First-principles data

1. LuBiO<sub>3</sub> (lutetium bismuth oxide) [Pnma, orthorhombic]: DFT-r2SCAN calculated band gap 3.34 eV